At the DFT (LDA) level, substitutional chlorine on the bromine site (next to 3 Mn) in a sheet of Mn$_2$PbBr$_6$ (1 in 18) shows an ionisation energy of 6.58 eV.
At the SCAN+rVV10 level, substitutional rhodium on the tantalum site in wolframite-type TaGaO$_4$ (1 in 4) shows a net μ$_{spin}$ per cell of 2 μB and a maximum local spin moment of 0.915 μB.